| Compound | Space group | System | Functional | Remark | ⁸⁹Y isotropic hyperfine coupling constant [MHz] | ⁸⁹Y uniaxial hyperfine constant (A∥ − a_iso)/2 [MHz] |
|---|---|---|---|---|---|---|
| m-zirconia | - | Y-on-Zr substitution (Y_{Zr}), charge 0, spin 1/2, about C1 symmetry, nucleus: Y with 7 O at 2.17 to 2.37 Å, part of the defect, 2.37 Å from the atom with the most spin | DD-PBE0 on HSE06 geometries | a lower, rearranged state exists; the isotropic part lacks core polarization | 3.16 | 0.11 |
| HfZrO4 (HZO) | Pc | F-Y pair (F_{O}–Y_{Zr}), polar orthorhombic phase, Hf and Zr in alternate (001) planes, charge +1, spin 1/2, on the O site with 1 Hf and 2 Zr at a mean 2.11 Å, about C1 symmetry, nucleus: Y with 1 F at 2.20 Å and 6 O at 2.20 to 2.37 Å, part of the defect, 2.37 Å from the atom with the most spin | DD-PBE0 on HSE06 geometries | a lower, rearranged state exists; the isotropic part lacks core polarization | 1.51 | -0.56 |
| cubic yttrium oxide | Ia-3 | Al-Ca pair (Al_{Y}–Ca_{Y}), charge 0, spin 1/2, on the Y site with 6 O at a mean 2.28 Å and the Y site with 6 O at a mean 2.28 Å, about C1 symmetry, nucleus: Y with 6 O at 2.22 to 2.40 Å, 2.22 Å from the atom with the most spin | HSE06 | a lower, rearranged state exists; the isotropic part lacks core polarization | 9.35 | 0.22 |
| o-hafnium oxide | Pca21 | Y-on-Hf substitution (Y_{Hf}), charge +1, spin 1, about C1 symmetry, nucleus: Y with 7 O at 2.14 to 2.41 Å, part of the defect, 4.63 Å from the atom with the most spin | r2SCAN on HSE06 geometries | a lower, rearranged state exists; the defect's images may have set the spin's place; the electron may be partly the host's own; the isotropic part lacks core polarization | -0.80 | -0.70 |